Calculated properties

- La5Si3 [P63/mcm, hexagonal]: r2SCAN meta-GGA maximum on-site magnetic moment 0.21 Bohr magnetons, μ_0M_s 0.12 T, magnitude of the spin polarization at the Fermi level 34 %, energy by which FM order is favored over the best competing order 14 meV per magnetic atom
- rhombohedral GeTe(11-20)/pyrite-type PtAs2(110) interface: r2SCAN+rVV10 with HSE06 band edges valence-band edge of GeTe above that of PtAs2 0.579 eV, conduction-band edge of GeTe above that of PtAs2 0.569 eV
- orthorhombic SiSe2(100) grown on ε-GaSe(0001): r2SCAN+rVV10 work of interfacial separation 0.123 J/m2, shortest nearest-neighbor distance across the interface 3.72 Å, interface dipole potential step ΔV -0.0655 eV
- Ag(001) on BeAl2O4(100) (olivine structure): r2SCAN+rVV10 interfacial spacing d 2.02 Å